compound	space group	system	functional	remark	result	expt.
trigonal Al2B4N3As3	P3m1, no. 156	-	rev-vdW-DF2	-	average volume per atom 11.2 Å3/atom	-
rhombohedral GaFeO3	R32, no. 155	-	GGA-PBE	not the ground state	average volume per atom 10.4 Å3/atom	-
beta-CuCl	-	-	GGA-PBE	-	GH 10.56 GPa; Hill Young's modulus EH 29.54 GPa; second-order elastic constant C11 60.56 GPa; second-order elastic constant C12 41.68 GPa; second-order elastic constant C13 39.45 GPa	CuCl (F-43m): shear modulus = 8.9 GPa, Young's modulus = 24.8 GPa
LiCu4PAs2	P4/mmm	at 16 GPa	PET-OMAD-S (machine-learned potential)	-	average volume per atom 15.0 Å3/atom	-